Formula  Functional  Remark  ρ₀λ product along a (constant mean free path approximation) [×10⁻¹⁶ Ω m²]  b-axis ρ₀λ figure of merit in the constant-mean-free-path approximation [×10⁻¹⁶ Ω m²]  ρ₀λ product along c (constant mean free path approximation) [×10⁻¹⁶ Ω m²]  (ρ₀λ)_avg, average over transport directions, constant mean free path [×10⁻¹⁶ Ω m²]
MoPt2-type WPt2  RPBE  not checked against measurements  5.26  11.4  19.5  9.11